{"formula": "zinc-blende GeSi", "sg": "F-43m", "xc": "r2SCAN shifted to the HSE06 gap", "refractive index n (λ → ∞)": 3.46, "electronic dielectric constant": 12.0, "index of refraction at 589 nm": 4.00, "absorption threshold for vertical transitions at α = 1 μm⁻¹ [eV]": 2.62, "calculated absorption onset energy minus bandgap [eV]": 1.53, "absorption threshold for vertical transitions at α = 10 μm⁻¹ [eV]": 2.87}
{"formula": "Cu2HfTe2Se", "sg": "C2/m, monoclinic", "xc": "r2SCAN shifted to the HSE06 gap", "refractive index n (λ → ∞)": 3.32, "electronic dielectric constant": 11.0, "index of refraction at 589 nm": 3.82, "long-wavelength birefringence": 0.305, "birefringence Δn at 589 nm": 0.473, "absorption threshold for vertical transitions at α = 1 μm⁻¹ [eV]": 1.10}